Calculated properties

Q: What does r²SCAN give for a disordered solid solution of Co2Mn0.75Ti0.25Sn (Fm-3m)?
A: The ΔH_f is -0.2 eV per atom.

Q: What does r²SCAN give for a random alloy of Zr2.5Ti2.5Si3 (P63/mcm)?
A: The ΔH_f is -0.8 eV per atom.

Task: estimate the r²SCAN result for a disordered solid solution of Co2FeGa0.75Si0.25 (Fm-3m).
Answer: ΔH_f -0.3 eV per atom

Task: estimate the r²SCAN result for a random alloy of SrNb0.5Ge0.5O3 (Pm-3m).
Answer: ΔH_f -2.7 eV per atom

Task: estimate the r2SCAN+rVV10 result for a random alloy of MoTe1.867O0.133 (P63/mmc) (remark: The cell didn't keep the structure that is given, since its atoms moved up to 0.9 Å from their sites, so its values are those of a distorted form).
Answer: ΔH_f -0.4 eV per atom

Task: estimate the r²SCAN result for a random alloy of Sc5Ge2.25Ga0.75 (P63/mcm).
Answer: ΔH_f -0.8 eV per atom

Q: What does r²SCAN give for a disordered solid solution of Pt0.5Pd0.5S (P42/m)?
A: The ΔH_f is -0.5 eV per atom.

Q: What does r²SCAN give for a disordered solid solution of La2Sn0.7Zr1.3O7 (Fd-3m)?
A: The ΔH_f is -3.5 eV per atom.